First-principles data

Task: estimate the r2SCAN result for La2Se2S (space group Cmc21).
Answer: na 2.683, refractive index for light polarized along the b axis 2.742 and refractive index nc (E ∥ c) 2.643

Task: estimate the r2SCAN result for tetragonal LiNH2.
Answer: ordinary refractive index 1.608 and refractive index nc (E ∥ c) 1.620

Q: What does r2SCAN give for NaCaSiO3(OH) (space group P21)?
A: The index of refraction (polarization at polar angle 57° from z, azimuth 180° from x) is 1.605, the refractive index for light polarized along the b axis is 1.615 and the index of refraction (polarization at polar angle 33° from z, azimuth 0° from x) is 1.646.

Task: estimate the r2SCAN and r2SCAN+rVV10 result for InGaS3 (space group Cmc21).
Answer: na 2.517, refractive index for light polarized along the b axis 2.246 and refractive index nc (E ∥ c) 2.541

Task: estimate the r2SCAN result for Cd2ZnS3 (space group Imm2).
Answer: na 2.337, refractive index for light polarized along the b axis 2.352 and refractive index nc (E ∥ c) 2.350

Task: estimate the r2SCAN and r2SCAN+rVV10 result for ZnAlSbTe (space group R3m).
Answer: ordinary refractive index 2.993 and refractive index nc (E ∥ c) 3.024

Q: What does r2SCAN give for Bi3O3(AsO4) (space group R3m)?
A: The ordinary refractive index is 2.190 and the refractive index nc (E ∥ c) is 2.302.

Task: estimate the r2SCAN and r2SCAN+rVV10 result for Ca4Sb2S (space group I-42d).
Answer: ordinary refractive index 2.821 and refractive index nc (E ∥ c) 2.886

Task: estimate the r2SCAN result for TeSe2 (space group C2).
Answer: index of refraction (polarization at polar angle 69° from z, azimuth 180° from x) 3.625, refractive index for light polarized along the b axis 3.629 and index of refraction (polarization at polar angle 21° from z, azimuth 0° from x) 4.616

Q: What does r2SCAN give for ZrSnSe4 (space group Imm2)?
A: The na is 3.205, the refractive index for light polarized along the b axis is 3.399 and the refractive index nc (E ∥ c) is 2.717.

Q: What does r2SCAN give for CuCdAlTe3 (space group Cm)?
A: The refractive index for light polarized along the b axis is 2.858, the index of refraction (polarization at polar angle 54° from z, azimuth 0° from x) is 2.914 and the index of refraction (polarization at polar angle 36° from z, azimuth 180° from x) is 2.932.

Task: estimate the r2SCAN result for CdZnSeS (space group P3m1).
Answer: ordinary refractive index 2.438 and refractive index nc (E ∥ c) 2.484

Task: estimate the r2SCAN result for Bi2MgSnO6 (space group R3).
Answer: ordinary refractive index 2.282 and refractive index nc (E ∥ c) 2.224

Q: What does r2SCAN give for LiSr4Si4N8F (space group P4nc)?
A: The ordinary refractive index is 2.049 and the refractive index nc (E ∥ c) is 2.061.

Q: What does r2SCAN give for Rb2PbO3 (space group Cmc21)?
A: The na is 1.759, the refractive index for light polarized along the b axis is 1.815 and the refractive index nc (E ∥ c) is 1.989.

Task: estimate the r2SCAN result for Sc3AsO7 (space group C2221).
Answer: na 2.107, refractive index for light polarized along the b axis 2.117 and refractive index nc (E ∥ c) 2.110

Task: estimate the r2SCAN result for C4H12AgNS5 (space group Cc).
Answer: index of refraction (polarization at polar angle 66° from z, azimuth 0° from x) 1.756, refractive index for light polarized along the b axis 1.812 and index of refraction (polarization at polar angle 24° from z, azimuth 180° from x) 2.028

Task: estimate the r2SCAN result for Y3NbO7 (space group C2221).
Answer: na 2.105, refractive index for light polarized along the b axis 2.104 and refractive index nc (E ∥ c) 2.063

Q: What does r2SCAN give for In2SeS2 (space group I41md)?
A: The ordinary refractive index is 2.208 and the refractive index nc (E ∥ c) is 2.152.

Task: estimate the r2SCAN and r2SCAN+rVV10 result for HgBeTe2 (space group P-4m2).
Answer: ordinary refractive index 3.069 and refractive index nc (E ∥ c) 3.134

Q: What does r2SCAN give for Ba2Sr3CaMg2Si4O16 (space group P3m1)?
A: The ordinary refractive index is 1.762 and the refractive index nc (E ∥ c) is 1.803.

Task: estimate the r2SCAN and r2SCAN+rVV10 result for SrCaAs2 (space group P-62m).
Answer: ordinary refractive index 2.489 and refractive index nc (E ∥ c) 3.281

Q: What does r2SCAN give for MgZnSe2 (space group P3m1)?
A: The ordinary refractive index is 2.297 and the refractive index nc (E ∥ c) is 2.272.

Task: estimate the r2SCAN and r2SCAN+rVV10 result for V2MoO8 (space group Cm).
Answer: index of refraction (polarization at polar angle 4° from z, azimuth 0° from x) 1.983, refractive index for light polarized along the b axis 2.543 and index of refraction (polarization at polar angle 86° from z, azimuth 180° from x) 2.608